At the HISS level, IrTi₅ (space group #12) shows a density of states N(E) averaged over approximately EF ± 0.2 eV of 0.768 states/eV per atom. According to r2SCAN meta-GGA, Ba3Mg4La (space group P4/mmm) has a density of states N(E) averaged over approximately EF ± 0.2 eV of 0.834 states/eV per atom.